Calculated properties

| Compound | Space group | Functional | Result |
|---|---|---|---|
| Mo13W3 | #38 | r²SCAN | nearest neighbours (Mo–Mo) 2.73 Å; nearest neighbours (W–Mo) 2.73 Å |
| IrCoTiZr | #216 | r²SCAN | nearest neighbours (Ti–Co) 2.74 Å; nearest neighbours (Zr–Co) 2.74 Å; nearest neighbours (Zr–Ir) 2.74 Å |
| KLaMgS3 | Pnma | r²SCAN+rVV10 | nearest neighbours (Mg–S) 2.40 Å; nearest neighbours (La–S) 2.90 Å; nearest neighbours (K–S) 3.19 Å |
| TlCrVCl6 | P-31c | r²SCAN+U+rVV10 | nearest neighbours (Cr–Cl) 2.37 Å; nearest neighbours (V–Cl) 2.48 Å; nearest neighbours (Tl–Cl) 3.14 Å |
| C20H8Cl2N4O4 | #14 | r²SCAN+rVV10 | nearest neighbours (C–H) 1.08 Å; nearest neighbours (C–O) 1.21 Å; nearest neighbours (C–N) 1.32 Å; nearest neighbours (C–C) 1.38 Å; nearest neighbours (C–Cl) 1.74 Å |
| SnCa2BaBr8 | #10 | r²SCAN+rVV10 | nearest neighbours (Ca–Br) 2.88 Å; nearest neighbours (Sn–Br) 2.95 Å; nearest neighbours (Ba–Br) 3.17 Å |
| Au3Cu4Rh | #139 | r²SCAN | nearest neighbours (Cu–Au) 2.62 Å; nearest neighbours (Rh–Cu) 2.62 Å |
| BiLuSrRaO6 | #7 | r²SCAN | nearest neighbours (Bi–O) 2.10 Å; nearest neighbours (Lu–O) 2.18 Å; nearest neighbours (Sr–O) 2.61 Å; nearest neighbours (Ra–O) 2.77 Å |
| ZrTi2Mn9 | C2/m | r²SCAN | nearest neighbours (Mn–Mn) 2.41 Å; nearest neighbours (Ti–Mn) 2.79 Å; nearest neighbours (Zr–Mn) 2.88 Å |
| γ-PbCsI3 | #62 | r²SCAN+rVV10 | nearest neighbours (Pb–I) 3.19 Å; nearest neighbours (Cs–I) 3.83 Å |
| AmAg3Se3 | #148 | r²SCAN | nearest neighbours (Ag–Se) 2.65 Å; nearest neighbours (Am–Se) 2.95 Å |
| CoMnRbAs2 | #119 | r²SCAN | nearest neighbours (Co–As) 2.41 Å; nearest neighbours (Mn–As) 2.41 Å; nearest neighbours (Rb–As) 3.59 Å |
| La2Pd3ZnP4 | P-4m2 | r²SCAN | nearest neighbours (Pd–P) 2.42 Å; nearest neighbours (Zn–P) 2.53 Å; nearest neighbours (La–P) 3.18 Å |
| Zn2Au3Nb | #123 | r²SCAN | nearest neighbours (Au–Zn) 2.74 Å; nearest neighbours (Nb–Au) 2.88 Å |
| Al5PdFe4 | #123 | r²SCAN | nearest neighbours (Fe–Al) 2.50 Å; nearest neighbours (Pd–Al) 2.65 Å |
| InRhBa3 | #12 | r²SCAN | nearest neighbours (In–In) 2.85 Å; nearest neighbours (Ba–Rh) 2.96 Å |